r²SCAN predicts that triclinic Cd3 Mg2 S4 Te1 (P1) has a calculated Eg^dir of 2.16 eV.
HSE predicts that monoclinic Ag2 Se2 Sn1 Te1 (Cc) has a calculated Eg^dir of 0.70 eV and a bandgap calculated with spin–orbit coupling (SOC) of 0.59 eV.